{"formula": "low-density non-crystalline InGaZnO₄ (mass density 4.75 g/cm³)", "case": "O atom (bonded to 3 In and 1 Ga; to 2 In and 1 Ga without the defect; 3.90 Å from the defect) at an O vacancy (charge 0; the missing O was bonded to 3 In; nearest metals In at 1.9 Å, In at 2.1 Å, In at 2.4 Å, Ga at 3.3 Å and Ga at 3.6 Å)", "xc": "HSE06 on r²SCAN geometries", "remark": "such values missed their lab check; a learned potential made the glass", "¹⁷O quadrupole coupling constant (C_Q) [MHz]": 3.47}